DFT results

PdNi2BiIn6 [Pm]
functional: DFT (r2SCAN)
⟨d⟩ from the Bi site to its 11 NNs: 3.549 Å